[PBEsol] NbScSi2 [Pmn2_1], +2.4% (010) biaxial strain, out-of-plane dimension fixed: lowest Γ-point phonon frequency excluding acoustic modes (imaginary reported as negative) = 144.2 cm⁻¹